Within r2SCAN, one added water molecule (whole or as two hydroxyls) in amorphous Ga-Zn oxide (Ga:Zn = 1:5) (remark: a learned potential made the glass; not checked against measurements, and a related check on crystals missed) is found to have a standard deviation over sites beside voids of the energy as two hydroxyls less that as the whole molecule of 0.48 eV.
one added water molecule (whole or as two hydroxyls) in amorphous In-Ga-Zn oxide (In:Ga:Zn = 2:1:2) was studied in DD-PBE0 (remark: a learned potential made the glass; not checked against measurements, and a related check on crystals missed), where its standard deviation over sites beside voids of the energy as two hydroxyls less that as the whole molecule equals 0.27 eV.
Within HSE06, a single H2O inserted into amorphous In-Ga-Zn oxide (2:1:3 cation ratio) as an intact molecule or an OH pair (remark: a learned potential made the glass; not checked against measurements, and a related check on crystals missed) is found to have a standard deviation over sites beside voids of the energy as two hydroxyls less that as the whole molecule of 0.54 eV.
a single H2O inserted into amorphous In-Ga-Zn oxide (3:2:1 cation ratio) as an intact molecule or an OH pair was studied in HSE06 (remark: a learned potential made the glass; not checked against measurements, and a related check on crystals missed), where its standard deviation over sites beside voids of the energy as two hydroxyls less that as the whole molecule equals 0.38 eV.